Al<sub>8</sub>CaCdO<sub>14</sub> in C2 | PBE0 | shear modulus (Hill average) 50.32 GPa | Young's modulus (Hill average) 133.9 GPa | highest zone-centre vibration of the computed cell 934.0 cm⁻¹ | Poisson's ratio (Hill average) 0.330 | longitudinal speed of sound in a polycrystal 7.715 km/s | transverse speed of sound in a polycrystal 3.885 km/s
InB4P4Sb in Imm2 | PET-OMAD-S (machine-learned potential) | shear modulus (Hill average) 68.04 GPa | Young's modulus (Hill average) 172.0 GPa | Poisson's ratio (Hill average) 0.264 | Vickers hardness (empirical estimate) 10.28 GPa | longitudinal speed of sound in a polycrystal 6.870 km/s | transverse speed of sound in a polycrystal 3.892 km/s